First-principles data

rhombohedral perovskite BiAlO3 / DFT (r2SCAN) / rigidity modulus: 72 GPa / E-modulus: 183 GPa
γ-trititanium pentoxide (space group C2/c, monoclinic) / r²SCAN+U / crystallographic density Dx: 4.26 g/cc / energy relative to competing phases: 14 meV atom⁻¹ [expt.: density 4.35 g/cm³ (γ, monoclinic, X-ray density)]
Li3CoH6 (space group C2/m, monoclinic) / DFT (r2SCAN) / crystallographic density Dx: 2.01 g/cc / energy relative to competing phases: 25 meV atom⁻¹ / crystal binding energy relative to isolated atoms: 2.71 eV atom⁻¹
BiScIrO6 (space group R3) / hybrid DFT (HSE06) / volume: 13.6 Å³ per atom
Sr4O3 (space group Pm-3m) / DFT (r2SCAN) / volume: 20.5 Å³ per atom
Zr3Nb2Ge3 (space group P63/mcm, hexagonal) / DFT (r2SCAN) / ρλ: 24.2 10⁻¹⁶ Ω m² / (ρλ)_min (best transport axis): 17.0 10⁻¹⁶ Ω m² / resistivity–mean free path product along the least favorable axis: 30.7 10⁻¹⁶ Ω m² / current spin polarization (I_maj − I_min)/(I_maj + I_min): 0.00 %
LiSrCuO2 (space group P-1) / DFT (r2SCAN) / volume: 13.7 Å³ per atom
Ni3CoO4 (space group I4/mmm, tetragonal) / hybrid DFT (HSE06) / largest local moment: 2.59 Bohr magnetons / spontaneous magnetization: 0.00 T / energy change from FM to the most stable non-FM ordering: -96 meV per magnetic atom
SrZr2N2S2 (space group Immm, orthorhombic) / DFT (r2SCAN) / rigidity modulus: 40.5 GPa / E-modulus: 107 GPa
BaFe4Sb12 (space group Im-3, cubic) / DFT (r2SCAN) / crystallographic density Dx: 7.63 g/cc / energy relative to competing phases: 49 meV atom⁻¹ / crystal binding energy relative to isolated atoms: 3.13 eV atom⁻¹ / total density of states (TDOS) at EF: 0.33 per eV per atom
Pt4Au5P (space group Amm2, orthorhombic) / DFT (r2SCAN) / magnetization M: 0.00 Bohr magnetons per atom
SrNbWO6 (space group Pnma, orthorhombic) / DFT (r2SCAN) / volume: 13.4 Å³ per atom